Calculated properties

DFT (PBEsol) predicts that AsCo2SbZr2 (space group R3m) has a formation energy of -0.87 eV atom⁻¹.

DFT-LDA predicts that δ-MoN (space group P6_3mc) (+1.5% biaxial strain in the (0001) plane) has an a-axis length of 5.737 Å, a lattice constant c of 5.537 Å, a density of 9.255 g/cc, an average distance from each atom to its closest neighbor of 2.127 Å, a shortest center-to-vertex distance in the N coordination polyhedron of 2.114 Å and a longest N–neighbour distance in the first coordination sphere of 2.200 Å. As measured, unstrained MoN (hexagonal) has a density of 9.2 g/cm³ (298 K). As measured, unstrained MoN (hexagonal, N superlattice, P63mc) has a = 5.725, c = 5.608 Å.

DFT (PBEsol) gives C4GeSi5 (space group P3m1) (at 16 GPa) (remark: doubtful: the cell's symmetry or starting geometry may have kept it from a lower structure) an a-axis length of 3.013 Å, a lattice constant c of 13.84 Å, a density of 3.985 g/cc, an average distance from each atom to its closest neighbor of 1.893 Å, a shortest center-to-vertex distance in the C coordination polyhedron of 1.833 Å and a longest C–neighbour distance in the first coordination sphere of 1.864 Å.

DFT-LDA predicts that K4HgP2 (space group R-3m) has a lowest zone-centre optic mode frequency (negative when imaginary) of 52.36 cm-1.